DFT-r2SCAN run on ordered YAgSe₀.₅S₁.₅ (Cm) (remark: without LO-TO splitting) finished: highest Γ-point phonon frequency = 307 1/cm